Simulation summary

Calculations on SrLaCoO4 [Cmcm] with r²SCAN+U yield an E_form of -2.71 eV per atom.
With r2SCAN, we obtain for orthorhombic SrLu2ZnO5 [Cmcm, no. 63] an E_form of -3.13 eV per atom.